Simulation summary

Compound; Functional; Remark; Log10 of the backward rate constant in s⁻¹ (300 °C, per site at unit coverages); Log10 of the reaction probability per collision from the gas (300 °C)
SiClI3(ads) → SiI3(ads) + Cl(ads) on Si-terminated tetragonal MoSi2(112); harmonic transition-state theory on RPBE//rev-vdW-DF2; "the barrier may be far too high, as the path may not begin at the reactant's lowest pose; DFT didn't follow the whole path; an earlier saddle may be higher"; 1.1; -5.4